Within BEEF-vdW, hexagonal Sn₂N₂Se in P6₃/mmc is found to have a DOS near EF (about ±0.2 eV) of 0.248 states/eV per atom.
tetragonal Pb₂SeTe in P4/mmm was studied in DFT-HSE06, where its calculated density equals 8.031 g cm⁻³ and its nearest-neighbor distance averaged over all atoms equals 3.178 Å.